bare Cu(111), surface Cu atom (bonded to 9 Cu, and to As of the adsorbate; 0.1 Å above the adsorbate-free surface's top heavy atom) beside intact adsorbed AsH3, coverage 1.14 per nm²
functional: r2SCAN+rVV10
lower end of the Cu–Cu bond-length range: 2.54 Å
largest bonded Cu–Cu distance: 2.55 Å
length of the Cu-As bond to the adsorbed species: 2.36 Å